Simulation summary

Within r2SCAN+U, cubic double perovskite CrNbO6Sr2(100) surface (outermost layer Sr2O2, subsurface CrNbO4, from the bulk band edges) is found to have an electron affinity of 1.2 eV.
Within r2SCAN meta-GGA, 51R-CSi(10-11) surface (outermost layer CSi, subsurface CSi, CSi, CSi and Si9C9, from the bulk band edges) is found to have an electron affinity of 3.6 eV. Measurements on CSi (α (hexagonal), P63mc) find an electron affinity of 3.3 eV.
ordered In1.5Ga0.5O3(21-34) surface (No. 148) (outermost layer InO, subsurface InO2, from the bulk band edges) was studied in HSE06 hybrid DFT, where its electron affinity equals 4.2 eV.
Within r2SCAN+rVV10, the (10-1) surface plane of bismuth selenide Bi2Se3 (No. 11) (outermost layer Se, subsurface Se and Bi, from the bulk band edges) is found to have an electron affinity of 4.4 eV.